Calculations on the (10-1) monoclinic K2ThTe3 surface (C2/m) with r²SCAN yield a surface energy of 0.28 J/m^2.
With r2SCAN+rVV10, we obtain for the (113) orthorhombic BaIn2Se4 surface (Fddd) a surface energy of 0.52 J/m^2.
With r2SCAN+U+rVV10, we obtain for the (100) face of manganochromite (MnCr2O4) (remark: may be polar) a surface energy of 2.21 J/m^2.
With r²SCAN, we obtain for the (211) cubic La3Ag3Bi4 surface (I-43d) a surface energy of 0.82 J/m^2.
With LDA, we obtain for the (11-22) hexagonal MgTa2N3 surface (P6_3/mcm) a surface energy of 2.78 J/m^2.
With r²SCAN, we obtain for the (0001) hexagonal CaPd5 surface (P6/mmm) a surface energy of 1.45 J/m^2.
Calculations on the (221) surface of MgRh2Sb (Fm-3m) with r²SCAN yield a surface energy of 0.98 J/m^2.
Calculations on the (001) orthorhombic MoZn5 surface (Immm) with r²SCAN yield a surface energy of 1.50 J/m^2.
With r²SCAN, we obtain for the (311) monoclinic Fe4Ir3 surface (C2/m) a surface energy of 2.31 J/m^2.
With r2SCAN+rVV10, we obtain for the (11-1) monoclinic Ag2In2GeSe6 surface (Cc) a surface energy of 0.42 J/m^2.
Calculations on the (12-1) monoclinic KTl2BSe3 surface (P2_1/m) with r2SCAN+rVV10 yield a surface energy of 0.31 J/m^2.
With r2SCAN+rVV10, we obtain for the (100) surface of As2TeSe2 (C2/m) a surface energy of 0.21 J/m^2.
With r²SCAN, we obtain for the (100) orthorhombic Ba2Si5N8 surface (Pmn2_1) a surface energy of 1.76 J/m^2.
Calculations on the (101) orthorhombic Sc2SbS surface (Pnma) with r²SCAN yield a surface energy of 0.95 J/m^2.
With PBEsol, we obtain for the (001) ThCr2Si2-type LaIr2Si2 surface a surface energy of 1.51 J/m^2.
With r²SCAN, we obtain for the (12-32) rhombohedral In4SnSe8 surface (R3m) a surface energy of 0.27 J/m^2.